DFT results

DFT-PBE run on Ga3Al3AsP5 [P1], at a pressure of 1 GPa finished: mh* (harmonic average over directions) = 0.264 m₀
PBE+rVV10L run on MoSSe [P-6m2], shear strain of +4.5% between the [11-20] and [1-100] directions finished: mh* (harmonic average over directions) = 0.901 m₀, strain-induced change in total energy = 9.125 meV per atom, stress in shear = 3.328 GPa
DFT-r2SCAN run on B2NP [Cmm2] finished: mh* (harmonic average over directions) = 0.499 m₀
DFT-PBE run on ScNbO4 [P-4m2], fixed YNbO4 cell (remark: doubtful) finished: mh* (harmonic average over directions) = 1.794 m₀
WC run on cubic perovskite KNbO3 (remark: doubtful) finished: mh* (harmonic average over directions) = 1.418 m₀
GLLB-SC run on LiAgP2S6 [C2], -0.5% (010) biaxial strain (remark: doubtful) finished: mh* (harmonic average over directions) = 1.037 m₀
DFT-r2SCAN run on ordered Ga0.4Al0.6Sb0.8As0.2 [Imm2] finished: mh* (harmonic average over directions) = 0.154 m₀
SCAN run on ordered SnHfS3.5Se0.5 [P3m1] finished: mh* (harmonic average over directions) = 0.575 m₀
DFT-PBEsol run on GeTi3O8 [Pmmm] finished: mh* (harmonic average over directions) = 2.011 m₀
GLLB-SC run on SnPt2S6 [P-31m] finished: mh* (harmonic average over directions) = 0.776 m₀
vdW-DF-cx run on GeBi2Sb2I2 [R-3m] (remark: doubtful: the gap is so narrow that the bands may be inverted) finished: mh* (harmonic average over directions) = 0.036 m₀
GFN1-xTB (tight binding) run on ordered MoS0.5Se1.5 [P3m1], +2% (0001) biaxial strain (remark: doubtful: it relaxed to a cell whose proportions differ from the given one's by over 8%) finished: mh* (harmonic average over directions) = 1.267 m₀, strain-induced change in total energy = 7.429 meV per atom, mean biaxial stress (tension positive) = 2.986 GPa